DFT results

bare Ru(0001), reaction [C8H20NSi]* + Ru(EtCp)2 → EtCp* + [C8H20NSi]Ru(EtCp)* (Ru(EtCp)2 = bis(ethylcyclopentadienyl)ruthenium) at a full inhibitor layer of (tert-butyl)(dimethylamino)dimethylsilane (bound by SiMe2(tBu)(NMe2) → SiC8H20N* + ½ H2; 1.9 per nm²), 1.57 nm² cell; rev-vdW-DF2//r2SCAN+rVV10 (remark: not checked against measurements; from a constrained structure, not a true saddle); ΔE‡ relative to the separated reactants 5.37 eV; ΔE‡ (from the adsorbed state) 6.12 eV
pristine W(110), reaction HfCl4 → HfCl3* + Cl* at a full inhibitor layer of aniline (bound by aniline → C6H6N* + ½ H2; 2.7 per nm²), slab cell with a surface area of 1.48 nm²; r2SCAN+rVV10 (remark: not checked against measurements; from a constrained structure, not a true saddle; the top may be a constrained point on the way into the layer); ΔE‡ relative to the separated reactants -0.68 eV; ΔE$_{TS}$ = E$_{TS}$(with inhibitor) − E$_{TS}$(without inhibitor), best site on each surface 2.34 eV
bare TiN(100), reaction Mo(cht)(CO)3 → C10H7MoO3* + H* (by C-H scission, on the surface's metal atoms; Mo(cht)(CO)3 = tricarbonyl(cycloheptatriene)molybdenum) at a full inhibitor layer of pyridine (bound by pyridine → C5H4N* + ½ H2; 4.5 per nm²), 1.78 nm² cell; optB88-vdW//r2SCAN+rVV10 (remark: not checked against measurements; a higher saddle may lie on the way); ΔE‡ relative to the separated reactants 2.54 eV; ΔE$_{TS}$ = E$_{TS}$(with inhibitor) − E$_{TS}$(without inhibitor), best site on each surface 2.99 eV
amorphous SiO$_{2}$ surface bearing 4.1 OH groups per nm², reaction Ru(PhEt)(Et-chd) → Ru(PhEt)* + Et-chd (Ru(PhEt)(Et-chd) = (1-ethyl-1,4-cyclohexadiene)(ethylbenzene)ruthenium) at a full inhibitor layer of (dimethylamino)trimethylsilane (bound by SiMe3(NMe2) + H* → SiC3H9* + C2H7N; 2.8 per nm²), less one molecule per cell,, slab cell with a surface area of 1.45 nm²; r2SCAN+rVV10 (remark: not checked against measurements; from a constrained structure, not a true saddle; one patch of a glass that a learned potential made; the constraint may raise the top; the slab has a lower form; the true top may be higher); ΔE‡ relative to the separated reactants 2.03 eV; ΔE‡ (from the adsorbed state) 2.89 eV; ΔE$_{TS}$ = E$_{TS}$(with inhibitor) − E$_{TS}$(without inhibitor), best site on each surface 1.72 eV
amorphous HfO$_{2}$ surface bearing 6.7 OH groups per nm², reaction O-H* + Hf(NO3)4 → O-Hf(NO3)3* + HNO3 at a full inhibitor layer of acetic acid (bound by AcOH + OH* → C2H3O2* + H2O; 6.7 per nm²), less one molecule per cell,, slab cell with a surface area of 1.19 nm²; r2SCAN+rVV10 (remark: not checked against measurements; a surface atom is drawn up, over an unknown barrier; from a constrained structure, not a true saddle; one patch of a glass that a learned potential made); ΔE‡ relative to the separated reactants -0.43 eV; ΔE‡ (from the adsorbed state) 1.21 eV; ΔE$_{TS}$ = E$_{TS}$(with inhibitor) − E$_{TS}$(without inhibitor), best site on each surface 1.14 eV
pristine Cu(110), reaction HfCl4 → HfCl3* + Cl* at a full inhibitor layer of butanethiol (bound by BuSH → C4H9S* + ½ H2; 5.6 per nm²), less one molecule per cell,, slab cell with a surface area of 1.08 nm²; r2SCAN+rVV10 (remark: not checked against measurements; the inhibitors move aside, over an unknown barrier; the top may be a constrained point on the way into the layer); ΔE‡ relative to the separated reactants 0.51 eV; ΔE$_{TS}$ = E$_{TS}$(with inhibitor) − E$_{TS}$(without inhibitor), best site on each surface 2.44 eV